| Compound | System | Theory | Mean bond length from Ce to F [Å] | Number of hydrogen bonds donated to the outer waters | Number of hydrogen bonds accepted from the outer waters |
|---|---|---|---|---|---|
| [CeF6]³⁻ trianion in the aqueous phase | six-coordinate octahedral, total spin 1/2 | B3LYP-D4/C-PCM with 12 explicit outer waters | 2.349 | 0.00 | 11 |